Computed values

At the r2SCAN+rVV10 level, Ca3S4Th [P6_3/mmc] shows a formation energy of -2.34 eV/atom.